Simulation summary

Crystal & Space group & System & Theory & Remark & Minimum Sn–Mo interatomic distance in charge state +1 [Å] & Sn off-site displacement, q = +1 [Å] \\
\hline
2H-MoSe2 & P63/mmc & Sn on Se's site & hybrid DFT (HSE06) & this charge state isn't settled & 2.94 & 0.61 \\